DFT results

| Formula | Symmetry | System | Functional | Remark | Result | observed |
|---|---|---|---|---|---|---|
| EuTe | Fm-3m | +2% uniaxial strain along [111] | r2SCAN+D4 | - | average v_F 1.684 10⁵ m/s; largest local magnetic moment (spin contribution) 6.547 μ_B | unstrained EuTe (NaCl type, Fm-3m): ordered moment = 6.94 μB (for Eu, extrapolated to 0 K) |
| intermetallic Ag₂AuAl | P3m1, no. 156 | at 2.5 gigapascals | rev-vdW-DF2 | doubtful | average v_F 11.06 10⁵ m/s | - |